First-principles data

Crystal & Space group & Case & Functional & Remark & Result \\
\hline
In2NP & P3m1 & neutral point defect V(N) (site 3 of 3), 36-atom cell, from the pure elements & DFT (PBEsol) & - & E_f 0.45 eV \\
RhZnYGe2 (100) surface & I-4m2 & 8.0 Å film & hybrid DFT (HSE06) & doubtful: it includes the strain energy of another functional's geometry & surface formation energy 1.39 J m-2 \\
NiCrN2 (110) surface & I-42d & 9.1 Å film & DFT (PBEsol) & - & workfunction 5.16 eV \\
Rb2NbCl6 & Fm-3m & Bi substituting for Nb, 1 in 4 & hybrid DFT (HSE06) & doubtful: the average over energy may be far from the value at the Fermi level itself, and can even change the other way & N(E) within ~0.4 eV of EF 0.545 states/eV per atom \\
NbO2I & Pnma & sheet, 1 layer & DFT (LDA) & - & EA 4.96 eV \\
CuGa2Te4 & I-42m & neutral Ga-on-Te antisite, 35-atom cell, from the pure elements & DFT (r2SCAN) & - & E_f 1.08 eV \\
SnInAuZr & Pmmm & neutral point defect V(In), 32-atom cell, from the pure elements & r2SCAN+SOC & doubtful: it includes the strain energy of another functional's geometry & E_f 0.30 eV \\
Bi2Zn2Ba (10-11) surface & P-3m1 & 10.8 Å film & r2SCAN+SOC & doubtful & workfunction 3.38 eV \\
CsBiN & C2/m & (110) surface, 9.2 Å film & DFT (r2SCAN) & - & mean NN distance 2.495 Å; geometric slab thickness excluding atomic radii 8.517 Å; minimum atomic pair distance r_min 1.117 Å \\
Al4GaAg2 (11-20) surface & R-3m & 4.5 Å film & MS-PBEl & doubtful: it includes the strain energy of another functional's geometry & surface formation energy 0.93 J m-2 \\
TiFe4Zn & F-43m & - & DFT (r2SCAN) & doubtful & lattice parameter a 6.763 Å \\
CaCu3Sn4O12 & Im-3 & - & LDA+U & - & maximum local spin moment 0.629 μB \\
Ba6PtS5 & C2/m & Cl substituting for S (site 3 of 3), 1 in 15 & PET-OMat-S+D3(BJ) (machine-learned potential) & - & ΔE_sub -0.46 eV \\
chalcopyrite SnZnAs2 & - & point defect Si(Sn), 1 in 8 & r2SCAN+SOC & - & ΔE_sub 0.11 eV \\
Nb5VW4 & P4/mmm & (110) surface, 9.0 Å film & hybrid DFT (HSE06) & - & N(E) within ~0.2 eV of EF 0.693 states/eV per atom \\
L12 Pt3Cr (311) surface & Pm-3m & 3.5 Å film & hybrid DFT (HSE06) & - & calculated band gap 0.00 eV \\